Relaxed structures from a DFT study of the reaction N-H* + GeF4 → N-GeF3* + HF (first ligand exchange) on β-Si3N4(0001) with 6.0 NH2 and 6.0 NH per nm²

They can include metastable forms, forms that only their symmetry keeps from distorting, and reference structures, such as a clean host or a free molecule. Many lattices were held, and may come from another functional. Learned potentials proposed many of the starting structures, and made any amorphous part.

A slab (4 F, 1 Ge, 45 H, 69 N and 45 Si atoms), relaxed in r2SCAN+rVV10 with the first 60 atoms held:
164
Lattice="13.1581 0 0 -6.5791 11.3953 0 0 0 25" pbc="T T F"
H 10.907 0.976 6
H 6.859 1.361 6
H 1.971 1.461 6
H 4.328 4.775 6
H 0.28 5.159 6
H 8.55 5.26 6
H -2.251 8.573 6
H 6.859 8.958 6
H 1.971 9.058 6
H 4.546 1.866 6.36
H -0.657 2.727 6.36
H 9.269 3.005 6.359
H -2.033 5.664 6.36
H 5.922 6.525 6.36
H 2.689 6.803 6.359
H 4.546 9.463 6.36
H -0.657 10.323 6.36
H -3.89 10.602 6.359
N 8.772 0 7.197
Si 10.487 0.212 7.197
Si 7.731 1.379 7.197
Si 1.52 2.207 7.197
N -0.203 2.392 7.197
N 4.609 2.426 7.197
N 8.752 2.779 7.197
N 2.193 3.798 7.197
Si 3.908 4.011 7.197
Si 1.152 5.177 7.197
Si 8.099 6.006 7.197
N -1.97 6.225 7.197
N 6.376 6.191 7.197
N 2.173 6.577 7.197
N -4.386 7.597 7.197
Si -2.672 7.809 7.197
Si 7.731 8.975 7.197
Si 1.52 9.804 7.197
N -0.203 9.989 7.197
N 4.609 10.023 7.197
N -4.406 10.375 7.197
N 4.386 0 8.649
N 10.985 1.02 8.649
N 1.97 1.372 8.649
N 6.783 1.406 8.649
Si 5.059 1.591 8.649
Si -1.152 2.42 8.649
Si 9.251 3.586 8.649
N -2.193 3.799 8.649
N 4.406 4.818 8.649
N 0.203 5.205 8.649
N 8.549 5.171 8.649
Si -1.52 5.389 8.649
Si 5.427 6.218 8.649
Si 2.672 7.384 8.649
N 4.386 7.597 8.649
N -2.173 8.617 8.649
N 1.97 8.969 8.649
N 6.782 9.003 8.649
Si 5.059 9.188 8.649
Si -1.152 10.017 8.649
Si -3.908 11.183 8.649
N 8.769 0.001 10.128
Si 10.491 0.206 10.103
Si 7.737 1.396 10.105
Si 1.505 2.207 10.102
N -0.219 2.391 10.094
N 4.62 2.412 10.096
N 8.759 2.795 10.094
N 2.192 3.798 10.128
Si 3.914 3.996 10.1
Si 1.156 5.184 10.1
Si 8.089 6.007 10.101
N -1.962 6.214 10.093
N 6.363 6.19 10.092
N 2.181 6.586 10.088
N -4.385 7.598 10.127
Si -2.665 7.799 10.104
Si 7.74 8.987 10.104
Si 1.505 9.811 10.082
N -0.219 9.985 10.098
N 4.613 10.01 10.101
N -4.398 10.391 10.096
Si 2.68 7.387 11.54
N 1.974 8.972 11.529
N 10.971 1.017 11.551
N 1.958 1.38 11.554
N 6.799 1.416 11.56
Si 5.081 1.588 11.562
Si -1.166 2.412 11.555
Si 9.246 3.602 11.559
N -2.193 3.804 11.647
N 4.406 4.806 11.551
N 0.213 5.225 11.552
N 8.533 5.177 11.554
Si -1.508 5.391 11.556
Si 5.423 6.201 11.554
N -2.17 8.6 11.559
N 6.8 9.007 11.56
Si 5.083 9.185 11.558
Si -1.165 10 11.562
Si -3.91 11.202 11.559
N 4.393 7.594 11.652
N -2.187 11.394 11.657
N -0.154 2.419 12.929
N 4.566 2.462 12.935
N 8.751 2.73 12.938
N 6.428 6.21 12.936
N -2.012 6.26 12.938
N 2.176 6.528 12.934
Si 1.542 9.854 12.931
N -0.143 9.983 12.945
N 4.57 10.069 12.928
N -4.413 10.334 12.942
Si 10.492 0.25 13.034
Si 7.712 1.38 13.04
Si 1.539 2.212 13.019
Si 3.895 4.027 13.015
Si 1.135 5.16 13.016
Si 8.125 6.005 13.021
Si -2.677 7.833 13.035
Si 7.733 8.964 13.025
N 8.779 0.006 13.181
N 2.191 3.807 13.171
N -4.386 7.597 13.174
H 4.173 1.83 13.634
H 9.497 2.693 13.635
H -0.508 3.072 13.629
H -2.424 5.625 13.623
H 2.963 6.399 13.577
H 6.056 6.849 13.636
H -3.653 10.286 13.624
H -0.481 10.63 13.661
H 4.757 9.594 13.804
H 3.023 8.584 14.26
N 10.912 1.141 14.435
N 6.721 1.285 14.428
N 2.108 1.396 14.426
N 4.316 4.954 14.413
N 0.146 5.106 14.423
N 8.688 5.183 14.425
H 1.505 8.008 14.389
N -2.273 8.738 14.438
N 2.053 8.875 14.39
N 6.751 8.918 14.455
H 1.817 0.441 14.58
H 11.889 1.344 14.591
H 6.05 2.017 14.602
H 8.38 4.237 14.599
H 5.298 5.122 14.584
H -0.547 5.828 14.562
H -1.326 8.979 14.696
H 6.349 9.772 14.819
H 7.168 8.404 15.22
H 10.46 0.818 15.284
H 7.16 0.953 15.279
H 2.084 1.936 15.28
H 3.841 4.682 15.264
H 0.618 4.868 15.285
H 8.722 5.729 15.276
H -2.822 8.529 15.261
F 3.815 9.825 15.943
F 0.258 9.774 15.98
Ge 2.033 9.762 16.12
F 8.609 0.067 16.51
F 2.071 8.645 17.427

A slab (4 F, 1 Ge, 45 H, 69 N and 45 Si atoms), relaxed in r2SCAN+rVV10 with the first 60 atoms held:
164
Lattice="13.1581 0 0 -6.5791 11.3953 0 0 0 25" pbc="T T F"
H 10.907 0.976 6
H 6.859 1.361 6
H 1.971 1.461 6
H 4.328 4.775 6
H 0.28 5.159 6
H 8.55 5.26 6
H -2.251 8.573 6
H 6.859 8.958 6
H 1.971 9.058 6
H 4.546 1.866 6.36
H -0.657 2.727 6.36
H 9.269 3.005 6.359
H -2.033 5.664 6.36
H 5.922 6.525 6.36
H 2.689 6.803 6.359
H 4.546 9.463 6.36
H -0.657 10.323 6.36
H -3.89 10.602 6.359
N 8.772 0 7.197
Si 10.487 0.212 7.197
Si 7.731 1.379 7.197
Si 1.52 2.207 7.197
N -0.203 2.392 7.197
N 4.609 2.426 7.197
N 8.752 2.779 7.197
N 2.193 3.798 7.197
Si 3.908 4.011 7.197
Si 1.152 5.177 7.197
Si 8.099 6.006 7.197
N -1.97 6.225 7.197
N 6.376 6.191 7.197
N 2.173 6.577 7.197
N -4.386 7.597 7.197
Si -2.672 7.809 7.197
Si 7.731 8.975 7.197
Si 1.52 9.804 7.197
N -0.203 9.989 7.197
N 4.609 10.023 7.197
N -4.406 10.375 7.197
N 4.386 0 8.649
N 10.985 1.02 8.649
N 1.97 1.372 8.649
N 6.783 1.406 8.649
Si 5.059 1.591 8.649
Si -1.152 2.42 8.649
Si 9.251 3.586 8.649
N -2.193 3.799 8.649
N 4.406 4.818 8.649
N 0.203 5.205 8.649
N 8.549 5.171 8.649
Si -1.52 5.389 8.649
Si 5.427 6.218 8.649
Si 2.672 7.384 8.649
N 4.386 7.597 8.649
N -2.173 8.617 8.649
N 1.97 8.969 8.649
N 6.782 9.003 8.649
Si 5.059 9.188 8.649
Si -1.152 10.017 8.649
Si -3.908 11.183 8.649
Si 10.493 0.203 10.104
Si 7.738 1.393 10.103
Si 1.504 2.21 10.1
N -0.222 2.39 10.095
N 4.621 2.416 10.093
N 8.762 2.791 10.094
N 2.192 3.801 10.125
Si 3.913 3.999 10.102
Si 1.157 5.189 10.102
Si 8.086 6.006 10.101
N -1.96 6.211 10.094
N 6.361 6.189 10.094
N 2.18 6.592 10.096
N -4.384 7.595 10.122
Si -2.664 7.796 10.1
Si 7.741 8.985 10.102
Si 1.504 9.807 10.094
N -0.218 9.987 10.094
N 4.614 10.009 10.098
N -4.399 10.39 10.091
N 2.191 11.394 10.133
Si -1.175 10.009 11.548
Si -3.914 11.207 11.547
N 4.385 0.007 11.637
N 10.974 1.007 11.56
N 1.954 1.385 11.551
N 6.799 1.421 11.561
Si 5.078 1.592 11.556
Si -1.166 2.407 11.559
Si 9.249 3.603 11.556
N -2.191 3.802 11.647
N 4.405 4.803 11.556
N 0.218 5.228 11.558
N 8.528 5.172 11.554
Si -1.504 5.389 11.558
Si 5.419 6.202 11.556
Si 2.678 7.394 11.553
N 4.391 7.596 11.646
N -2.165 8.599 11.552
N 1.952 8.968 11.554
N 6.803 9.007 11.555
Si 5.088 9.183 11.554
N -0.159 2.414 12.938
N 4.564 2.452 12.938
N 8.764 2.723 12.937
N 6.419 6.214 12.94
N -2.011 6.258 12.938
N -0.167 10.035 12.93
N 4.582 10.061 12.926
N -4.406 10.335 12.921
Si 10.489 0.228 13.035
Si 7.724 1.375 13.029
Si 1.536 2.21 13.019
Si 3.899 4.022 13.022
Si 1.141 5.16 13.022
Si 8.116 6.007 13.018
N 2.179 6.536 12.956
Si -2.685 7.829 13.02
Si 7.74 8.968 13.022
Si 1.521 9.839 12.971
N 2.192 3.803 13.172
N 8.771 7.592 13.16
N 2.195 11.392 13.197
H 4.139 1.819 13.618
H 9.512 2.691 13.63
H -0.506 3.076 13.632
H -2.44 5.625 13.617
H 2.976 6.411 13.591
H 6.059 6.88 13.625
H -3.661 10.301 13.618
H -0.501 10.728 13.604
H 4.552 9.474 13.752
H 1.592 7.909 14.258
N 6.73 1.303 14.43
N 2.108 1.384 14.42
N 4.315 4.935 14.416
N 0.144 5.106 14.426
N 8.686 5.18 14.42
N -2.29 8.742 14.417
N 1.905 8.881 14.431
N 10.913 1.103 14.452
H -0.554 5.826 14.549
N 6.818 8.935 14.458
H 1.799 0.435 14.576
H 11.889 1.312 14.61
H 6.036 2.028 14.554
H 8.368 4.235 14.581
H 5.275 5.194 14.588
H -1.355 9.052 14.621
H 6.199 9.671 14.754
H 3.363 8.435 14.909
H 7.124 8.368 15.231
H 10.45 0.791 15.297
H 7.208 1.096 15.297
H 2.095 1.925 15.275
H 3.813 4.738 15.269
H 0.618 4.889 15.293
H 8.686 5.722 15.274
H -2.812 8.538 15.257
F 4.192 8.199 15.367
Ge 1.416 9.498 16.041
F -0.209 10.027 16.23
F 2.336 10.868 16.513
F 1.604 8.307 17.252

A slab (4 F, 1 Ge, 45 H, 69 N and 45 Si atoms), relaxed in r2SCAN+rVV10 with the first 60 atoms held:
164
Lattice="13.1581 0 0 -6.5791 11.3953 0 0 0 25" pbc="T T F"
H 10.907 0.976 6
H 6.859 1.361 6
H 1.971 1.461 6
H 4.328 4.775 6
H 0.28 5.159 6
H 8.55 5.26 6
H -2.251 8.573 6
H 6.859 8.958 6
H 1.971 9.058 6
H 4.546 1.866 6.36
H -0.657 2.727 6.36
H 9.269 3.005 6.359
H -2.033 5.664 6.36
H 5.922 6.525 6.36
H 2.689 6.803 6.359
H 4.546 9.463 6.36
H -0.657 10.323 6.36
H -3.89 10.602 6.359
N 8.772 0 7.197
Si 10.487 0.212 7.197
Si 7.731 1.379 7.197
Si 1.52 2.207 7.197
N -0.203 2.392 7.197
N 4.609 2.426 7.197
N 8.752 2.779 7.197
N 2.193 3.798 7.197
Si 3.908 4.011 7.197
Si 1.152 5.177 7.197
Si 8.099 6.006 7.197
N -1.97 6.225 7.197
N 6.376 6.191 7.197
N 2.173 6.577 7.197
N -4.386 7.597 7.197
Si -2.672 7.809 7.197
Si 7.731 8.975 7.197
Si 1.52 9.804 7.197
N -0.203 9.989 7.197
N 4.609 10.023 7.197
N -4.406 10.375 7.197
N 4.386 0 8.649
N 10.985 1.02 8.649
N 1.97 1.372 8.649
N 6.783 1.406 8.649
Si 5.059 1.591 8.649
Si -1.152 2.42 8.649
Si 9.251 3.586 8.649
N -2.193 3.799 8.649
N 4.406 4.818 8.649
N 0.203 5.205 8.649
N 8.549 5.171 8.649
Si -1.52 5.389 8.649
Si 5.427 6.218 8.649
Si 2.672 7.384 8.649
N 4.386 7.597 8.649
N -2.173 8.617 8.649
N 1.97 8.969 8.649
N 6.782 9.003 8.649
Si 5.059 9.188 8.649
Si -1.152 10.017 8.649
Si -3.908 11.183 8.649
N 8.77 0.001 10.13
Si 10.492 0.205 10.103
Si 7.737 1.396 10.105
Si 1.505 2.207 10.102
N -0.22 2.391 10.094
N 4.62 2.411 10.096
N 8.759 2.794 10.094
N 2.193 3.798 10.129
Si 3.914 3.996 10.1
Si 1.156 5.184 10.101
Si 8.088 6.007 10.102
N -1.961 6.214 10.093
N 6.362 6.191 10.092
N 2.181 6.586 10.088
N -4.385 7.598 10.128
Si -2.665 7.798 10.104
Si 7.74 8.987 10.104
Si 1.505 9.811 10.083
N -0.218 9.985 10.098
N 4.613 10.01 10.101
N -4.398 10.391 10.096
Si 2.68 7.387 11.54
N 1.972 8.971 11.531
N 10.973 1.016 11.552
N 1.957 1.38 11.555
N 6.799 1.416 11.56
Si 5.08 1.587 11.561
Si -1.166 2.412 11.555
Si 9.247 3.603 11.558
N -2.193 3.804 11.646
N 4.408 4.805 11.551
N 0.213 5.226 11.553
N 8.532 5.176 11.554
Si -1.508 5.391 11.557
Si 5.423 6.201 11.553
N -2.169 8.599 11.56
N 6.799 9.008 11.56
Si 5.082 9.185 11.559
Si -1.165 10 11.561
Si -3.91 11.202 11.559
N 4.393 7.594 11.652
N -2.187 11.393 11.655
N -0.154 2.423 12.929
N 4.563 2.459 12.934
N 8.752 2.729 12.936
N 6.428 6.212 12.934
N -2.012 6.259 12.939
N 2.18 6.527 12.934
Si 1.541 9.854 12.931
N -0.144 9.986 12.945
N 4.566 10.068 12.927
N -4.412 10.333 12.941
Si 10.492 0.251 13.036
Si 7.712 1.38 13.04
Si 1.539 2.213 13.02
Si 3.896 4.026 13.015
Si 1.137 5.162 13.017
Si 8.124 6.005 13.022
Si -2.678 7.832 13.035
Si 7.732 8.964 13.025
N 8.778 0.005 13.186
N 2.192 3.807 13.172
N -4.386 7.597 13.175
H 4.161 1.827 13.629
H 9.498 2.694 13.634
H -0.503 3.085 13.624
H -2.428 5.624 13.622
H 2.966 6.398 13.579
H 6.059 6.856 13.632
H -3.654 10.286 13.625
H -0.479 10.638 13.658
H 4.733 9.587 13.803
H 2.996 8.549 14.268
N 10.916 1.145 14.432
N 6.717 1.29 14.425
N 2.106 1.393 14.425
N 4.322 4.951 14.413
N 0.147 5.11 14.424
N 8.686 5.181 14.426
H 1.459 8.033 14.423
N -2.272 8.738 14.437
N 2.039 8.878 14.398
N 6.749 8.917 14.453
H 1.814 0.438 14.572
H 11.892 1.364 14.573
H 6.038 2.018 14.588
H 8.379 4.233 14.596
H 5.306 5.122 14.574
H -0.548 5.832 14.557
H -1.324 8.986 14.687
H 6.334 9.77 14.807
H 7.171 8.417 15.225
H 10.475 0.827 15.288
H 7.148 0.963 15.281
H 2.074 1.928 15.282
H 3.862 4.658 15.266
H 0.62 4.882 15.288
H 8.712 5.724 15.278
H -2.812 8.522 15.264
F 3.829 9.824 15.928
F 0.275 9.858 15.966
Ge 2.048 9.804 16.111
F 8.662 0.109 16.495
F 2.058 8.704 17.434

A slab (4 F, 1 Ge, 45 H, 69 N and 45 Si atoms), relaxed in r2SCAN+rVV10 with the first 60 atoms held:
164
Lattice="13.1581 0 0 -6.5791 11.3953 0 0 0 25" pbc="T T F"
H 10.907 0.976 6
H 6.859 1.361 6
H 1.971 1.461 6
H 4.328 4.775 6
H 0.28 5.159 6
H 8.55 5.26 6
H -2.251 8.573 6
H 6.859 8.958 6
H 1.971 9.058 6
H 4.546 1.866 6.36
H -0.657 2.727 6.36
H 9.269 3.005 6.359
H -2.033 5.664 6.36
H 5.922 6.525 6.36
H 2.689 6.803 6.359
H 4.546 9.463 6.36
H -0.657 10.323 6.36
H -3.89 10.602 6.359
N 8.772 0 7.197
Si 10.487 0.212 7.197
Si 7.731 1.379 7.197
Si 1.52 2.207 7.197
N -0.203 2.392 7.197
N 4.609 2.426 7.197
N 8.752 2.779 7.197
N 2.193 3.798 7.197
Si 3.908 4.011 7.197
Si 1.152 5.177 7.197
Si 8.099 6.006 7.197
N -1.97 6.225 7.197
N 6.376 6.191 7.197
N 2.173 6.577 7.197
N -4.386 7.597 7.197
Si -2.672 7.809 7.197
Si 7.731 8.975 7.197
Si 1.52 9.804 7.197
N -0.203 9.989 7.197
N 4.609 10.023 7.197
N -4.406 10.375 7.197
N 4.386 0 8.649
N 10.985 1.02 8.649
N 1.97 1.372 8.649
N 6.783 1.406 8.649
Si 5.059 1.591 8.649
Si -1.152 2.42 8.649
Si 9.251 3.586 8.649
N -2.193 3.799 8.649
N 4.406 4.818 8.649
N 0.203 5.205 8.649
N 8.549 5.171 8.649
Si -1.52 5.389 8.649
Si 5.427 6.218 8.649
Si 2.672 7.384 8.649
N 4.386 7.597 8.649
N -2.173 8.617 8.649
N 1.97 8.969 8.649
N 6.782 9.003 8.649
Si 5.059 9.188 8.649
Si -1.152 10.017 8.649
Si -3.908 11.183 8.649
N 8.77 0.001 10.129
Si 10.492 0.206 10.103
Si 7.737 1.396 10.104
Si 1.506 2.207 10.102
N -0.219 2.391 10.093
N 4.62 2.412 10.096
N 8.759 2.795 10.094
N 2.193 3.798 10.128
Si 3.914 3.996 10.1
Si 1.156 5.184 10.101
Si 8.089 6.007 10.102
N -1.962 6.214 10.093
N 6.363 6.191 10.092
N 2.181 6.587 10.088
N -4.384 7.598 10.127
Si -2.665 7.798 10.105
Si 7.74 8.987 10.104
Si 1.505 9.811 10.082
N -0.218 9.985 10.097
N 4.614 10.01 10.101
N -4.398 10.39 10.096
Si 2.68 7.387 11.539
N 1.973 8.971 11.529
N 10.972 1.016 11.552
N 1.958 1.38 11.554
N 6.799 1.416 11.559
Si 5.08 1.587 11.56
Si -1.166 2.412 11.555
Si 9.246 3.603 11.558
N -2.193 3.804 11.646
N 4.408 4.806 11.551
N 0.213 5.226 11.553
N 8.532 5.176 11.555
Si -1.508 5.391 11.557
Si 5.424 6.202 11.553
N -2.168 8.599 11.56
N 6.8 9.008 11.561
Si 5.083 9.186 11.559
Si -1.165 10 11.561
Si -3.91 11.202 11.558
N 4.393 7.595 11.651
N -2.187 11.393 11.655
N -0.154 2.422 12.929
N 4.564 2.46 12.934
N 8.753 2.728 12.937
N 6.427 6.214 12.936
N -2.013 6.258 12.94
N 2.179 6.528 12.933
Si 1.542 9.853 12.93
N -0.143 9.985 12.944
N 4.567 10.069 12.928
N -4.411 10.334 12.94
Si 10.492 0.251 13.035
Si 7.712 1.38 13.039
Si 1.54 2.213 13.019
Si 3.896 4.026 13.014
Si 1.136 5.162 13.017
Si 8.123 6.006 13.023
Si -2.676 7.832 13.037
Si 7.733 8.965 13.026
N 8.778 0.005 13.185
N 2.192 3.807 13.171
N -4.386 7.597 13.176
H 4.16 1.827 13.627
H 9.501 2.69 13.633
H -0.503 3.081 13.625
H -2.43 5.623 13.622
H 2.965 6.399 13.578
H 6.059 6.861 13.632
H -3.654 10.288 13.625
H -0.477 10.64 13.656
H 4.735 9.587 13.804
H 2.995 8.544 14.266
N 10.913 1.149 14.43
N 6.717 1.286 14.424
N 2.11 1.395 14.424
N 4.319 4.949 14.414
N 0.149 5.108 14.425
N 8.682 5.18 14.426
H 1.457 8.032 14.42
N -2.269 8.737 14.439
N 2.039 8.875 14.397
N 6.751 8.926 14.455
H 1.818 0.44 14.578
H 11.888 1.368 14.575
H 6.035 2.011 14.584
H 8.378 4.231 14.591
H 5.3 5.123 14.582
H -0.549 5.826 14.563
H -1.322 8.987 14.688
H 6.337 9.781 14.804
H 7.169 8.428 15.231
H 10.467 0.834 15.285
H 7.154 0.969 15.281
H 2.088 1.931 15.281
H 3.856 4.65 15.264
H 0.626 4.878 15.287
H 8.704 5.719 15.281
H -2.807 8.518 15.266
F 3.831 9.824 15.917
F 0.278 9.849 15.974
Ge 2.051 9.801 16.109
F 8.662 0.109 16.482
F 2.072 8.71 17.439

A slab (4 F, 1 Ge, 45 H, 69 N and 45 Si atoms), relaxed in r2SCAN+rVV10 with the first 60 atoms held:
164
Lattice="13.1581 0 0 -6.5791 11.3953 0 0 0 25" pbc="T T F"
H 10.907 0.976 6
H 6.859 1.361 6
H 1.971 1.461 6
H 4.328 4.775 6
H 0.28 5.159 6
H 8.55 5.26 6
H -2.251 8.573 6
H 6.859 8.958 6
H 1.971 9.058 6
H 4.546 1.866 6.36
H -0.657 2.727 6.36
H 9.269 3.005 6.359
H -2.033 5.664 6.36
H 5.922 6.525 6.36
H 2.689 6.803 6.359
H 4.546 9.463 6.36
H -0.657 10.323 6.36
H -3.89 10.602 6.359
N 8.772 0 7.197
Si 10.487 0.212 7.197
Si 7.731 1.379 7.197
Si 1.52 2.207 7.197
N -0.203 2.392 7.197
N 4.609 2.426 7.197
N 8.752 2.779 7.197
N 2.193 3.798 7.197
Si 3.908 4.011 7.197
Si 1.152 5.177 7.197
Si 8.099 6.006 7.197
N -1.97 6.225 7.197
N 6.376 6.191 7.197
N 2.173 6.577 7.197
N -4.386 7.597 7.197
Si -2.672 7.809 7.197
Si 7.731 8.975 7.197
Si 1.52 9.804 7.197
N -0.203 9.989 7.197
N 4.609 10.023 7.197
N -4.406 10.375 7.197
N 4.386 0 8.649
N 10.985 1.02 8.649
N 1.97 1.372 8.649
N 6.783 1.406 8.649
Si 5.059 1.591 8.649
Si -1.152 2.42 8.649
Si 9.251 3.586 8.649
N -2.193 3.799 8.649
N 4.406 4.818 8.649
N 0.203 5.205 8.649
N 8.549 5.171 8.649
Si -1.52 5.389 8.649
Si 5.427 6.218 8.649
Si 2.672 7.384 8.649
N 4.386 7.597 8.649
N -2.173 8.617 8.649
N 1.97 8.969 8.649
N 6.782 9.003 8.649
Si 5.059 9.188 8.649
Si -1.152 10.017 8.649
Si -3.908 11.183 8.649
Si 10.494 0.203 10.102
Si 7.74 1.393 10.104
Si 1.504 2.211 10.1
N -0.221 2.396 10.094
N 4.621 2.415 10.093
N 8.762 2.793 10.097
N 2.19 3.802 10.126
Si 3.912 3.998 10.101
Si 1.156 5.189 10.102
Si 8.089 6.007 10.102
N -1.958 6.213 10.095
N 6.364 6.186 10.092
N 2.182 6.589 10.093
N -4.384 7.597 10.123
Si -2.666 7.797 10.101
Si 7.738 8.986 10.108
Si 1.504 9.806 10.09
N -0.219 9.986 10.094
N 4.612 10.009 10.098
N -4.402 10.391 10.092
N 2.192 11.392 10.132
Si 5.419 6.198 11.548
Si 2.69 7.391 11.542
Si -1.181 10.009 11.546
N 4.381 0.005 11.635
N 10.979 1.011 11.552
N 1.956 1.389 11.552
N 6.801 1.415 11.559
Si 5.081 1.587 11.553
Si -1.166 2.414 11.557
Si 9.244 3.607 11.561
N 4.405 4.799 11.555
N 0.222 5.242 11.564
N 8.525 5.177 11.558
Si -1.504 5.396 11.563
N 4.397 7.593 11.626
N -2.168 8.6 11.555
N 1.948 8.96 11.552
N 6.801 9.009 11.565
Si 5.087 9.182 11.554
Si -3.919 11.208 11.55
N -2.193 3.807 11.651
N -0.151 2.433 12.93
N 4.581 2.446 12.937
N 8.749 2.732 12.944
N 6.415 6.205 12.935
N -2.017 6.267 12.943
Si 1.519 9.86 12.947
N -0.171 10.043 12.932
N 4.544 10.048 12.923
N -4.421 10.348 12.928
Si 10.494 0.237 13.028
Si 7.721 1.376 13.034
Si 1.542 2.216 13.02
Si 3.912 4.01 13.024
Si 1.154 5.164 13.024
Si 8.112 6.011 13.024
N 2.217 6.533 12.96
Si -2.699 7.836 13.023
Si 7.73 8.979 13.049
N 8.781 0 13.175
N 2.202 3.808 13.17
N 8.759 7.597 13.153
H 4.179 1.817 13.633
H 9.501 2.687 13.636
H -0.498 3.096 13.624
H -2.44 5.634 13.624
H 3.036 6.391 13.566
H -3.685 10.331 13.635
H -0.478 10.78 13.576
H 5.963 6.723 13.682
H 4.674 9.505 13.77
H 1.845 7.826 14.039
N 10.915 1.148 14.419
N 6.744 1.24 14.442
N 2.106 1.397 14.427
N 4.339 4.893 14.431
N 0.158 5.124 14.424
N 8.672 5.197 14.434
N -2.302 8.751 14.42
N 1.746 8.807 14.428
H 11.895 1.367 14.534
H -0.547 5.841 14.536
N 6.909 9.093 14.542
H 1.788 0.452 14.598
H 8.377 4.247 14.608
H -1.379 9.109 14.594
H 6.086 1.971 14.667
H 5.305 5.061 14.665
H 6.367 9.912 14.779
H 0.833 8.856 14.884
F 4.075 7.92 15.091
H 6.556 8.302 15.058
H 10.535 0.771 15.281
H 7.223 0.884 15.262
H 2.091 1.947 15.276
H 3.772 4.766 15.257
H 0.628 4.923 15.297
H 8.691 5.749 15.281
H -2.84 8.595 15.26
Ge 2.972 9.09 15.891
F 4.356 10.125 16.139
F 1.899 10.418 16.396
F 2.557 8.024 17.177

A slab (4 F, 1 Ge, 45 H, 69 N and 45 Si atoms), relaxed in r2SCAN+rVV10 with the first 60 atoms held:
164
Lattice="13.1581 0 0 -6.5791 11.3953 0 0 0 25" pbc="T T F"
H 10.907 0.976 6
H 6.859 1.361 6
H 1.971 1.461 6
H 4.328 4.775 6
H 0.28 5.159 6
H 8.55 5.26 6
H -2.251 8.573 6
H 6.859 8.958 6
H 1.971 9.058 6
H 4.546 1.866 6.36
H -0.657 2.727 6.36
H 9.268 3.005 6.359
H -2.033 5.664 6.36
H 5.922 6.525 6.36
H 2.69 6.803 6.359
H 4.546 9.463 6.36
H -0.657 10.323 6.36
H -3.89 10.602 6.359
N 8.772 0 7.197
Si 10.487 0.212 7.197
Si 7.731 1.378 7.197
Si 1.52 2.207 7.197
N -0.203 2.392 7.197
N 4.609 2.426 7.197
N 8.752 2.779 7.197
N 2.193 3.798 7.197
Si 3.908 4.011 7.197
Si 1.152 5.177 7.197
Si 8.099 6.006 7.197
N -1.97 6.225 7.197
N 6.376 6.19 7.197
N 2.173 6.577 7.197
N -4.386 7.597 7.197
Si -2.672 7.809 7.197
Si 7.731 8.975 7.197
Si 1.52 9.804 7.197
N -0.203 9.989 7.197
N 4.609 10.023 7.197
N -4.406 10.375 7.197
N 4.386 0 8.649
N 10.985 1.02 8.649
N 1.97 1.372 8.649
N 6.782 1.406 8.649
Si 5.059 1.591 8.649
Si -1.152 2.42 8.649
Si 9.251 3.586 8.649
N -2.193 3.798 8.649
N 4.406 4.818 8.649
N 0.203 5.205 8.649
N 8.549 5.171 8.649
Si -1.52 5.39 8.649
Si 5.427 6.218 8.649
Si 2.672 7.384 8.649
N 4.386 7.597 8.649
N -2.173 8.617 8.649
N 1.97 8.969 8.649
N 6.782 9.003 8.649
Si 5.059 9.188 8.649
Si -1.152 10.017 8.649
Si -3.908 11.183 8.649
N 8.775 0.001 10.13
Si 10.499 0.199 10.105
Si 7.744 1.387 10.083
Si 1.503 2.209 10.101
N -0.222 2.39 10.096
N 4.613 2.414 10.089
N 8.757 2.793 10.098
N 2.192 3.799 10.129
Si 3.911 4.003 10.101
Si 1.158 5.19 10.103
Si 8.086 6.006 10.105
N -1.961 6.21 10.096
N 6.362 6.189 10.093
N 2.181 6.591 10.094
N -4.386 7.596 10.128
Si -2.666 7.796 10.104
Si 7.737 8.984 10.102
Si 1.511 9.803 10.103
N -0.217 9.992 10.101
N 4.62 10.009 10.095
N -4.399 10.387 10.093
N 6.784 1.403 11.53
Si 5.058 1.583 11.541
N 10.986 1 11.56
N 1.958 1.377 11.552
Si -1.165 2.404 11.562
Si 9.242 3.606 11.561
N 4.418 4.799 11.553
N 0.216 5.212 11.555
N 8.532 5.176 11.56
Si -1.503 5.382 11.558
Si 5.423 6.206 11.557
Si 2.673 7.4 11.555
N 4.391 7.594 11.647
N -2.177 8.599 11.561
N 1.973 8.981 11.552
N 6.796 9.014 11.555
Si 5.076 9.182 11.559
Si -1.165 9.998 11.559
Si -3.92 11.195 11.555
N 10.96 3.794 11.656
N -2.198 11.391 11.654
Si 7.764 1.335 12.931
N -0.152 2.416 12.935
N 4.562 2.446 12.934
N 8.72 2.728 12.945
N 6.427 6.208 12.939
N -2.004 6.251 12.941
N 2.175 6.52 12.929
N -0.143 10.001 12.929
N 4.566 10.047 12.938
N -4.412 10.32 12.936
Si 10.498 0.227 13.04
Si 1.538 2.21 13.015
Si 3.902 4.032 13.018
Si 1.147 5.158 13.02
Si 8.122 5.999 13.036
Si -2.682 7.814 13.025
Si 7.718 8.954 13.023
Si 1.551 9.779 13.035
N 2.201 3.796 13.172
N -4.386 7.597 13.176
N 2.195 11.387 13.185
H 4.057 1.83 13.578
H -0.497 3.082 13.628
H -2.425 5.618 13.624
H 2.921 6.493 13.626
H 6.084 6.884 13.624
H 4.16 9.418 13.633
H -3.668 10.313 13.632
H 9.454 2.691 13.657
H -0.639 10.109 13.806
H 5.902 0.73 14.264
N 10.916 1.135 14.425
N 2.125 1.379 14.414
N 6.667 1.391 14.397
H 6.227 2.317 14.421
N 4.35 4.913 14.426
N 0.153 5.077 14.425
N 8.702 5.194 14.438
N 6.723 8.879 14.426
N 2.114 8.967 14.433
N -2.232 8.688 14.453
H 1.785 0.441 14.574
H 11.885 1.359 14.589
H 5.323 5.148 14.57
H -0.529 5.808 14.573
H 1.81 8.016 14.581
H 6.054 9.618 14.592
H 8.444 4.249 14.687
H -1.284 8.632 14.804
H -2.872 8.567 15.228
H 10.417 0.921 15.281
H 2.102 1.923 15.267
H 3.903 4.626 15.287
H 0.634 4.84 15.283
H 8.782 5.769 15.266
H 7.183 8.594 15.28
H 2.066 9.514 15.286
F 0.002 10.765 15.927
F 8.388 2.431 15.971
Ge 7.457 0.92 16.113
F 8.914 0.039 16.488
F 6.504 1.455 17.442
